DFT results

formula  symmetry  case  method  remark  calculated band gap [eV]  measured
Hf2TiPtS8  P2/m  -  PBEsol0  -  2.03  -
HfTi2Al2  -  (100)-oriented slab, about 7 Å thick (on the ordered crystal's own axes), with In for the outermost Al  HSE06 hybrid DFT  -  0.00  -
BaGaAlTe4  P4/nbm  (100) facet, 4.2 Å film  BEEF-vdW  -  1.71  -
La3ZnAl3Si2  P-62m  (10-10) facet, 6.2 Å film  HISS  -  0.00  -
W3GeSi5  I4mm  -  N12  -  0.00  -
MgLa2Zn  P4/mmm  (110) surface, 5.3 Å film  HISS  -  0.00  -
Ru2CuO6  P4_2/mnm  (100) facet, 9.0 Å film  BEEF-vdW  -  0.00  -
Pd4Te  P-42_1c  (110) facet, 15.2 Å film  HSE06 hybrid DFT  -  0.00  -
BeCu  Pm-3m  (110) facet, 9.4 Å film  TM  -  0.00  -
MgRh2Si  Cmcm  -  HSE06 hybrid DFT  -  0.00  -
V3B2  P4/mbm  (101) facet, 7.9 Å film  HSE06 hybrid DFT  -  0.00  bulk V3B2 (P4/mbm): band gap 0 eV (metallic, no gap)
ScMnRh2  Fm-3m  (110) facet, 6.5 Å film  HSE06 hybrid DFT  -  0.00  -
CdZn4S2Te3  R3m  -  HISS+SOC  -  1.36  -
Mn2ZrWO8  Cmmm  -  r2SCAN+rVV10  not the ground state  0.43  -
Cu2Ru3O8  C2/m  -  DFT (PBEsol)  -  0.00  -
Ru2NiCu  P4/mmm  (110) surface, 9.0 Å film  r2SCAN+rVV10  -  0.00  -
Ru2Ni2Cu3  R3m  -  r2SCAN meta-GGA  -  0.00  -
Au3Sn2Sb  C2/c  (110) facet, 13.1 Å film  HSE06 hybrid DFT  -  0.00  -
Sc2Hf2N3  C2/m  -  HISS  -  0.00  -
KHg2AlS4  I222  -  HSE06 hybrid DFT  -  2.70  -
CsAgCl2  P4/nmm  -  HSEsol  -  3.44  CsAgCl2 (Cmcm): optical gap 4.38 eV (powder, indirect, microcrystals grown with NaCl additive (Na/Ag = 0.5), Tauc plot)
Na5H4F  C2/m  (110) facet, 9.5 Å film  HISS  -  4.11  -
HfZr2TiS8  Pm  freestanding sheet, 2 layers  r2SCAN+D3(BJ)  -  0.95  -
CoPt2Ni3  Cm  (010) surface, 3.9 Å film  HSE06 hybrid DFT  -  0.00  -